Ni5CoRu6W2Ti2 (I-42m) | DFT-PBEsol | electronic DOS in a window of about ±0.4 eV centered on the Fermi energy: 0.884 states/eV per atom | mixing energy relative to TiWRu3Co3 and TiWRu3Ni3 in the P-4m2 structure: -0.208 meV atom⁻¹
Y3PBi2 (P-3m1) | PET-OMAD-S (machine-learned potential) | Hill shear modulus: 37.17 GPa | modulus of elasticity (Hill average): 94.23 GPa | elastic stiffness constant C11: 112.7 GPa | elastic stiffness constant C12: 34.16 GPa | elastic stiffness constant C13: 53.69 GPa | elastic stiffness constant C33: 99.80 GPa
HfNb2C2 (C2/m), Zr substituting for Hf, 1 in 7 | MACE-MPA-0 (machine-learned potential) | substitution energy E_sub: 0.16 eV
Cu2LaMg6 (P4/mmm), Cd substitutional on Mg (site 2 of 3), site fraction 1/24 | DFT-r2SCAN | electronic DOS in a window of about ±0.4 eV centered on the Fermi energy: 0.501 states/eV per atom
CoPt4Ni2Cu (P4mm), Mn substituting for Ni (site 2 of 2), 25% Mn | vdW-DF-C09 | electronic DOS in a window of about ±0.4 eV centered on the Fermi energy: 1.128 states/eV per atom | spin polarisation near the Fermi level: -17.80 % | net spin magnetization integrated over the cell: 10.53 μ_B | maximum spin magnetic moment on a single atom: 3.261 μ_B
ZrAg3KS4 (P-43m) | DFT-HSE06 | formation energy per atom: -0.93 eV per atom
Sn3Si3N8 (Pm) | DFT-r2SCAN | m_e*: 0.31 m_e
CuRh4Sr2Sb3 (P-4m2), neutral H interstitial defect, 30-atom supercell, elemental reference states | OFR2 (remark: doubtful: it includes the strain energy of another functional's geometry) | defect formation enthalpy ΔH_f: -0.24 eV
Fr2TaOCl5 (I4mm), (100) surface, 14.2 Å film | HISS | calculated min. direct gap: 4.784 eV
Fe3MnHf2 (R-3m) | DFT-HSE06 | magnetic moment: 1.23 μB/atom
V2Ta5C7 (R-3m) | DFT-r2SCAN | cell length a: 3.113 Å | lattice parameter c: 52.72 Å
Ga2In2SrBa3O10 (P1) | MACE-MPA-0 (machine-learned potential) | S-wave velocity of the polycrystalline material: 2.759 km s⁻¹ | Debye temperature from elastic wave velocities: 362.6 K
ordered Hf0.6Ti0.4S2 (C2/m) | rVV10 (remark: doubtful) | m_e*: 0.84 m_e
ordered GaP0.8Sb0.2(100) surface (I-4), thickness t = 17.6 Å | HSE12s+SOC | IP: 5.04 eV
RhIn2 (Fm-3m) | rMS-RPBEl | electronic DOS in a window of about ±0.2 eV centered on the Fermi energy: 0.512 states/eV per atom | mean Fermi velocity ⟨v_F⟩: 8.562 10⁵ m/s
NiAs-type SnAu, Sc substitutional on Au, site fraction 1/16 | DFT-HSE06 | electronic DOS in a window of about ±0.4 eV centered on the Fermi energy: 0.326 states/eV per atom
La5SiTe4 (I4/m), (001) surface, 12.7 Å film | DFT-r2SCAN | surface formation energy: 0.48 J m-2
ThNF (R-3m) | r2SCAN+SOC | atomic volume: 15.7 Å³ per atom
In2BiSbTe6 (Cm), neutral antisite Te on the In sublattice (site 2 of 2), 30 atoms per supercell | HSE06+D3(BJ) | calculated largest E_g near the Fermi energy: 0.327 eV | calculated energy gap between occupied and unoccupied states: 0.000 eV
Sc2GeTe (R-3m), Sb substitutional on Te, site fraction 1/7 | AM05 (remark: doubtful: it includes the strain energy of another functional's geometry) | substitution energy E_sub: 1.06 eV
TiCo4Ge6, (100) film, about 9 Å thick (on the ordered crystal's own axes), with Ir for the outermost Co | DFT-HSE06 | work function: 4.81 eV
Ta2WMoO11 (R3m), Nb substituting for Ta (site 2 of 2), 1 in 4 | r2SCAN+rVV10 | cell length a: 5.643 Å | lattice parameter c: 24.95 Å | mean distance between the dopant and its 6 nearest neighbours: 1.973 Å | relative change in volume per atom: 0.036 %
ZrRb2Br6, film with its surfaces parallel to the (111) planes, roughly 12 angstroms thick, using the ordered phase's crystallographic axes, outermost rubidium atoms replaced by cesium | HISS | calculated electronic band gap: 4.48 eV
NbTiBa2O6 (Fm-3m), neutral interstitial Ba, 30-atom supercell, elemental reference states | DFT-HSE06 (remark: doubtful: it includes the strain energy of another functional's geometry) | defect formation enthalpy ΔH_f: 10.90 eV